{"compound": "orthorhombic Zn8Cu3Ba3", "space_group": "No. 71", "method": "r2SCAN", "plasma energy ħω_p [eV]": 3.87, "vF,rms [×10⁵ m/s]": 5.03, "product of resistivity and mean free path [×10⁻¹⁶ Ω m²]": 18.3, "ħω_p,min [eV]": 2.82, "Drude plasma energy (maximum over directions) [eV]": 4.65, "ρ0λ along the best axis [×10⁻¹⁶ Ω m²]": 14.3}
{"compound": "rhombohedral Ir3CoFe", "space_group": "No. 160", "method": "r2SCAN", "plasma energy ħω_p [eV]": 6.25, "vF,rms [×10⁵ m/s]": 4.59, "product of resistivity and mean free path [×10⁻¹⁶ Ω m²]": 6.56, "ħω_p,min [eV]": 3.30, "Drude plasma energy (maximum over directions) [eV]": 7.29, "ρ0λ along the best axis [×10⁻¹⁶ Ω m²]": 5.05}